{"formula": "amorphous 4:2:3 indium-gallium-zinc oxide", "case": "O vacancy holding one H (charge 0; as H on metal; the missing O was bonded to 1 In, 1 Ga and 2 Zn; nearest metals Zn at 1.8 Å, Ga at 1.9 Å, Zn at 2.1 Å, In at 2.6 Å and Zn at 3.3 Å)", "xc": "HSE06", "remark": "not checked against measurements; a learned potential made the glass; it may ionize in a larger cell", "relative energy E_rel (zero at the mean of the two neighboring charge states, positive for a never-stable form) [eV]": 0.45}